1. m-zirconia, Ga replacing Zr, charge +2, spin 3/2, about C1 symmetry, nucleus: O with 2 Zr at 2.05 to 2.11 Å and 1 O at 2.30 Å, 3.07 Å from the atom with the most spin: DD-PBE0 on HSE06 geometries (remark: a lower, rearranged state exists) isotropic part of the ¹⁷O hyperfine tensor -14.5 MHz, ¹⁷O anisotropic HFCC A_aniso (A∥ = A_iso + 2A_aniso) -32.6 MHz, quadrupolar coupling constant χ of oxygen-17 -11.1 MHz, Voronoi spin population of the atom 0.627 electrons
2. o-hafnium oxide in Pca2_1, #29, Ti replacing Hf, charge -1, spin 1/2, about C1 symmetry, nucleus: O with 2 Hf at 2.01 to 2.10 Å and 1 Ti at 2.11 Å, 2.11 Å from the atom with the most spin: r2SCAN on HSE06 geometries (remark: the electron may be partly the host's own; in a test radical the isotropic part was over 25% off the all-electron value) isotropic part of the ¹⁷O hyperfine tensor 1.07 MHz, ¹⁷O anisotropic HFCC A_aniso (A∥ = A_iso + 2A_aniso) -1.27 MHz
3. ordered Hf0.5Zr0.5O2 in Pc, #7, C–Y defect pair (C_O–Y_Hf), polar orthorhombic phase, Hf and Zr in alternate (001) planes, charge 0, spin 1/2, on the O site with 2 Hf and 2 Zr at a mean 2.19 Å, about C1 symmetry, nucleus: O with 1 C at 1.43 Å, 2 Zr at 2.17 to 2.22 Å and 2 Hf at 2.58 to 2.73 Å, 1.43 Å from the atom with the most spin: PBEsol on HSE06 geometries (remark: this charge is never the stable one) isotropic part of the ¹⁷O hyperfine tensor -4.54 MHz, ¹⁷O anisotropic HFCC A_aniso (A∥ = A_iso + 2A_aniso) -18.4 MHz, quadrupolar coupling constant χ of oxygen-17 -7.04 MHz, Voronoi spin population of the atom 0.112 electrons
4. alpha-alumina, Ga–Cu defect pair (Ga_Al–Cu_i), charge +2, spin 1/2, about C1 symmetry, nucleus: O with 4 Al at 1.89 to 2.07 Å and 1 Cu at 2.04 Å, 2.04 Å from the atom with the most spin: DD-PBE0 on HSE06 geometries isotropic part of the ¹⁷O hyperfine tensor -4.28 MHz, ¹⁷O anisotropic HFCC A_aniso (A∥ = A_iso + 2A_aniso) -3.54 MHz, quadrupolar coupling constant χ of oxygen-17 2.22 MHz, Voronoi spin population of the atom 0.011 electrons